{"compound": "zinc silicon nitride", "space_group": "R3m", "method": "MACE-MPA-0 (machine-learned potential)", "bulk modulus [GPa]": 163}
{"compound": "magnesium zinc oxide MgZn2O3", "space_group": "P63mc", "method": "MACE-MPA-0 (machine-learned potential)", "bulk modulus [GPa]": 128}
{"compound": "ordered CuIn0.5Al0.5O2", "space_group": "P-3m1", "method": "r2SCAN", "bulk modulus [GPa]": 158}
{"compound": "ordered CdSe0.5Te0.5", "space_group": "P3m1", "method": "SevenNet-l3i5 (machine-learned potential)", "bulk modulus [GPa]": 37}